DFT results

DFT-r2SCAN gives the (102) surface of Bi2CoIrSe2 (P21) (remark: on (102), next to Ir) an energy of H2's fragments side by side in r2SCAN of -0.67 eV.

DFT-r2SCAN gives the (010) surface plane of HfZrPd₂Au₄ (P2/c) (remark: on (010), nearest to Au) an energy of H2's fragments side by side in r2SCAN of -0.07 eV.

DFT-r2SCAN gives the (0001) surface plane of Ba₆Ta₅O₁₈ (R3̄m) (remark: on (0001), next to O and Ta) an energy of H2's fragments side by side in r2SCAN of 1.90 eV.

DFT-r2SCAN gives the (110) surface of CaYO2 (P4/nmm) (remark: on (110), next to Y) an energy of H2's fragments side by side in r2SCAN of -1.60 eV.